Q: What does r²SCAN give for Sn4Se3Te (R-3m) (+1.5% biaxial strain in the (0001) plane)?
A: The E(ε) − E(0) is 3.026 meV atom⁻¹ and the mean biaxial stress (tension positive) is 1.111 GPa.

Task: estimate the GGA-PBEsol result for TiTaAlC (titanium tantalum aluminum carbide) (No. 187).
Answer: V/N 13.8 Å³ per atom